Simulation summary

At the LC-ωPBE-D3(BJ)/SMD//B3LYP-D4 level, HF2⁻ attack on the germanium model cluster Ge(GeH3)F2-H in water with cleavage of the Ge–H bond (associative attack at 1 molar etchant, with 3 more water molecules included explicitly) (remark: this method missed its lab check; the change with temperature is unreliable; ωB97M-V's barriers for Ge and SiGe are far above those from measured etch rates) shows a log10 k (Eyring, per bond, k in s⁻¹, 80 °C, 1 M etchant) of -6.3.

According to CCSD(T)//ωB97X-D3(BJ), the dissociative ionization channel e⁻ + SnH2(SiH3)(g) → SnH2⁺(g, loosely bound fragments) + SiH3(g) + 2 e⁻ (remark: not checked against measurements) has a 0 K thermochemical limit for the reaction of 9.45 eV.

According to DD-r2SCAN, B on C's site next to a vacancy of C in 4H-SiC (P63mc) (in its lowest form at each charge) (remark: not checked against measurements) has a relaxation volume in charge state 0 of 3.5 Å^3, a biaxial strain coefficient of the formation energy, (001) plane, tensile strain positive, charge state q = 0 of -56 meV/%, a strain derivative of the defect formation energy for uniaxial stress along [100] (tensile strain positive), charge state 0, minimum over defect orientations of -64 meV/% and a strain sensitivity of the defect formation energy under [100] uniaxial tensile stress, signed maximum over orientations (q = 0) of 53 meV/%.

At the scalar-relativistic r2SCAN level, the isolated neutral Mg–Ar diatomic system (lowest electronic state found, unrestricted calculation) shows a ⟨S²⟩ at 0.125 Å of 0.00, a ⟨S²⟩ at 0.15 Å of 0.00, a ⟨S²⟩ at 0.2 Å of 0.00, a ⟨S²⟩ at 0.25 Å of 0.00, a ⟨S²⟩ at 0.3 Å of 2.00 and a ⟨S²⟩ at 0.35 Å of 2.00.

According to LAK on r2SCAN geometries, InAs (F-43m) with S on 3.12% of the As sites (5.6×10²⁰ cm⁻³) (periodic array of neutral dopants, at the undoped r2SCAN+rVV10 lattice, no spin-orbit coupling) (remark: not checked against measurements; the sampled k-points may miss some valleys) has an EF − E_CBM of 1.207 eV.

At the HSE06 ΔSCF on r2SCAN geometries level, Si_Hf–O_i in HfZrO4 (Pc) (polar orthorhombic phase, Hf and Zr in alternate (001) planes, charge +2, on the O site with 2 Hf at 2.13 to 2.25 Å and 2 Zr at 2.13 to 2.26 Å, atom: Si with 4 O at 1.63 to 1.74 Å, part of the defect) (remark: such values missed their lab check; the frozen core may make Si's shifts 10 to 20% too large) shows a Si 2p core-level shift with respect to Si_Hf in the 0 charge state of 0.36 eV.

At the r2SCAN+rVV10 level, the reaction Ru(tmm)(CO)3 → Ru(tmm)(CO)2* + CO (Ru(tmm)(CO)3 = tricarbonyl(trimethylenemethane)ruthenium) on non-crystalline SiO2 with 4.1 surface OH groups per square nanometer (cell footprint 1.45 nm²) (remark: not checked against measurements; one patch of a glass that a learned potential made; the slab has a lower form) shows an adsorbed-product state energy with respect to the isolated reactants of 0.85 eV, a ΔE_rxn (separated reactants → separated products) of 0.93 eV and an energy required to desorb the gaseous product of 0.08 eV.

According to DFT (PBEsol), CrB-type ScSi (structure optimized with r2SCAN, axes chosen so that b > a > c) has a ballistic conductance per unit area across the (111) plane of 0.616 ×10¹⁵ S/m².

At the RPBE level, H interstitial solute at the Sigma 5 (310) symmetric tilt grain boundary with tilt axis [001] in CsCl-type RuAl (solute concentration at the boundary of 1 atom/0.84 nm²) (remark: not checked against measurements) shows a change in Griffith work of interfacial separation per solute atom (Rice-Wang, negative if embrittling), solute kept at the site where cleavage finds it of -0.58 eV.

At the HISS level, missing O atom near the interface of a Si4O5N2 film on Si(001) (0.3 Å into the amorphous Si4O5N2 from interface 1, total charge 0, reaction: Si-Si + H2 → Si-H + H-Si) (remark: one path at one site in one model; not checked against measurements) shows an activation energy of the forward reaction of 1.50 eV, a reverse barrier of 2.54 eV and an energy of the final state relative to the initial state of -1.05 eV.

According to DFT (PBEsol), B2 YAu (crystal structure from r2SCAN) has an average carrier speed at the Fermi level of 6.96 ×10⁵ m/s.

According to vdW-DF2, Al(CH3)3 adsorbed on the bare Nb(110) surface (coverage 0.81 per nm², reacted: split into AlC2H6 (on Nb) and CH3 (on Nb), 1 Al-C bond opened) (remark: the same calculation in r2SCAN+rVV10 missed its lab check; counts from the monomer, though the vapour can be largely dimers; other products may be lower) has an E_ads for reactive adsorption from the gas phase (negative if exothermic) of -1.18 eV.